{"compound": "bare amorphous Al2O3", "system": "ligand transfer O* + SO2Cl2 → O-SO2Cl* + Cl*, which hands Cl to a top Al atom (originally bonded to 3 O), 1.11 nm² cell", "method": "r2SCAN+rVV10", "remark": "one patch of a glass that a learned potential made", "product-state length of the new Cl-Al bond [Å]": 2.11, "product-state length of the new S-O bond [Å]": 1.50}